Calculated properties

Within DFT-r2SCAN, a neutral hafnium-site vacancy (VHf) in InHf2C MAX phase (periodic cell with 32 atoms) is found to have an electronic DOS in a window of about ±0.4 eV centered on the Fermi energy of 0.399 states/eV per atom.

Within DFT-r2SCAN, the Sr-Zn-Ga compound SrZn3Ga in I4mm is found to have an electronic DOS in a window of about ±0.4 eV centered on the Fermi energy of 0.411 states/eV per atom.

Cadmium incorporated on the silver sublattice (CdAg) in phi-In2Ag in I4/mcm (1/8 substitution) was studied in r2SCAN+D3(BJ), where its electronic DOS in a window of about ±0.4 eV centered on the Fermi energy equals 0.359 states/eV per atom.

Within r2SCAN+D3(BJ), I substituting for Te in Nb3Te2 in I4/mmm (1 in 10) is found to have an electronic DOS in a window of about ±0.4 eV centered on the Fermi energy of 0.523 states/eV per atom.

Tantalum incorporated on the vanadium sublattice (Ta_{V}) (site 2 of 3) in vanadium sulfide V5S8 in C2/m (1/10 substitution) was studied in r2SCAN+D3(BJ), where its electronic DOS in a window of about ±0.4 eV centered on the Fermi energy equals 0.336 states/eV per atom, its electron spin polarization in an energy window around E_F equals 74.82 % and its largest local magnetic moment (spin contribution) equals 1.972 μB.

the iron zinc tin oxide FeZnSn2O6 in R3 was studied in DFT-PBEsol, where its electronic DOS in a window of about ±0.4 eV centered on the Fermi energy equals 0.368 states/eV per atom, its electron spin polarization in an energy window around E_F equals -94.85 % and its largest local magnetic moment (spin contribution) equals 3.531 μB.

A neutral Cr vacancy in V2CrCo in P4/mmm (32-atom cell) was studied in DFT-r2SCAN (remark: doubtful), where its electronic DOS in a window of about ±0.4 eV centered on the Fermi energy equals 0.795 states/eV per atom, its electron spin polarization in an energy window around E_F equals 58.63 %, its net spin magnetic moment per cell equals 9.227 μB and its largest local magnetic moment (spin contribution) equals 1.355 μB.

Tantalum incorporated on the zirconium sublattice (TaZr) in Zr2NaAsTe2 in R-3m (1/8 substitution) was studied in r2SCAN+SOC, where its electronic DOS in a window of about ±0.4 eV centered on the Fermi energy equals 0.280 states/eV per atom.

the Ca-Ga-Sn compound CaGa2Sn in Pnma was studied in DFT-HSE06, where its electronic DOS in a window of about ±0.4 eV centered on the Fermi energy equals 0.212 states/eV per atom.

Nitrogen incorporated on the sulfur sublattice (NS) (site 4 of 4) in zirconium molybdenum sulfide ZrMoS4 in P-3m1 (1/32 substitution) was studied in DFT-r2SCAN, where its electronic DOS in a window of about ±0.4 eV centered on the Fermi energy equals 0.204 states/eV per atom.

Within r2SCAN+rVV10, P substituting for Se (site 2 of 2) in La8GeSe7 in I4/mmm (1 in 14) is found to have an electronic DOS in a window of about ±0.4 eV centered on the Fermi energy of 0.494 states/eV per atom.

Within DFT-PBEsol, a neutral platinum antisite on the tellurium site (PtTe) in PtSeTe in P21/m (periodic cell with 24 atoms) is found to have an electronic DOS in a window of about ±0.4 eV centered on the Fermi energy of 0.319 states/eV per atom.

Within DFT-PBEsol, nitrogen incorporated on the hydrogen sublattice (NH) (1-fold site) in calcium rhodium hydride Ca4Rh3H12 in Im-3m (1/24 substitution) (remark: doubtful) is found to have an electronic DOS in a window of about ±0.4 eV centered on the Fermi energy of 0.100 states/eV per atom.

Within v2-sregTM, hafnium incorporated on the tantalum sublattice (HfTa) in tantalum cobalt silicide TaCoSi in Pnma (1/8 substitution) is found to have an electronic DOS in a window of about ±0.4 eV centered on the Fermi energy of 0.470 states/eV per atom.

Neutral boron at an interstitial site (B_{i}) in tantalum tin selenide TaSnSe2 in P63/mmc (periodic cell with 32 atoms) was studied in r2SCAN+SOC (remark: doubtful: the cells may differ in a second way, such as a distortion that only some of them made, so their differences needn't come from the stated change), where its electronic DOS in a window of about ±0.4 eV centered on the Fermi energy equals 0.218 states/eV per atom.

Within r2SCAN+rVV10+SOC, α′-InAg3 in Pm-3m is found to have an electronic DOS in a window of about ±0.4 eV centered on the Fermi energy of 0.310 states/eV per atom.

Within DFT-HSE06, 6H-BaFeO3 in P63/mmc is found to have an electronic DOS in a window of about ±0.4 eV centered on the Fermi energy of 0.151 states/eV per atom, an electron spin polarization in an energy window around E_F of 96.91 % and a largest local magnetic moment (spin contribution) of 4.074 μB.

Within vdW-DF2, the calcium copper zinc germanide Ca2Cu4ZnGe3 in P-4m2 is found to have an electronic DOS in a window of about ±0.4 eV centered on the Fermi energy of 0.414 states/eV per atom.

the Mg-Au-Ag compound Mg2Au9Ag in P4/mmm was studied in r2SCAN-L, where its electronic DOS in a window of about ±0.4 eV centered on the Fermi energy equals 0.286 states/eV per atom.

Scandium incorporated on the platinum sublattice (ScPt) in L12 Pt3Fe (x_Sc = 8.33%) was studied in DFT-r2SCAN (remark: not the ground state), where its electronic DOS in a window of about ±0.4 eV centered on the Fermi energy equals 0.665 states/eV per atom, its electron spin polarization in an energy window around E_F equals -39.69 %, its net spin magnetic moment per cell equals 16.9 μB and its largest local magnetic moment (spin contribution) equals 3.486 μB.

A neutral iron-site vacancy (VFe) (13-fold site) in iron aluminum boride Fe6Al2B in P-62m (periodic cell with 27 atoms) was studied in DFT-PBEsol, where its electronic DOS in a window of about ±0.4 eV centered on the Fermi energy equals 0.747 states/eV per atom, its electron spin polarization in an energy window around E_F equals -28.32 %, its net spin magnetic moment per cell equals 33.35 μB and its largest local magnetic moment (spin contribution) equals 2.284 μB.

Within DFT-r2SCAN, SrIr2In2 in P4/nmm is found to have an electronic DOS in a window of about ±0.4 eV centered on the Fermi energy of 0.391 states/eV per atom.

Within DFT-PBEsol, the Ba-Sr-Au compound BaSrAu3 in Amm2 is found to have an electronic DOS in a window of about ±0.4 eV centered on the Fermi energy of 0.447 states/eV per atom and an enthalpy of mixing ΔH_mix from the Cmcm end members Ba2Au3 and Sr2Au3 of 5.992 meV per atom.

Within DFT-r2SCAN, a neutral calcium antisite on the palladium site (CaPd) in calcium rhodium palladium nitride Ca2RhPdN in P4/mmm (periodic cell with 40 atoms) (remark: doubtful: the average over energy may be far from the value at the Fermi level itself, and can even change the other way) is found to have an electronic DOS in a window of about ±0.4 eV centered on the Fermi energy of 0.387 states/eV per atom.